formula, system, theory, remark, ¹⁷O quadrupole coupling constant (C_Q) [MHz]
reduced-density amorphous InGaZnO₄ (ρ = 5.53 g cm⁻³), "O atom (bonded to 2 In, 1 Ga and 1 Zn at 1.91 to 2.42 Å), quenched structure 7, no defects", r²SCAN with semicore states, "such values missed their lab check; a learned potential made the glass; the sign means little, as η is near 1", -2.72